Calculated properties

We ran GGA-PBE on the neutral point defect O_i in ordered Cd0.5Zn0.5Te (P3m1) (36-atom supercell, elemental reference states) and found that its formation enthalpy is -0.54 eV. When the neutral point defect V_Mo in a sheet of MoS2 (in-plane biaxial strain ε = +1.2%, 36-atom cell, S-rich limit) is calculated with LDA (remark: doubtful: it includes the strain energy of another functional's geometry), the formation enthalpy is 4.56 eV. We ran optB86b-vdW on the neutral point defect V_Ti (next to 2 C and 4 N) in CN3Ti4 (Cmmm) (32-atom supercell, elemental reference states) (remark: doubtful: it includes the strain energy of another functional's geometry) and found that its formation enthalpy is 5.02 eV. When the neutral point defect Cu_i in O2SeY2 (P-3m1) (30-atom supercell, elemental reference states) is calculated with GGA-PBE, the formation enthalpy is 3.04 eV.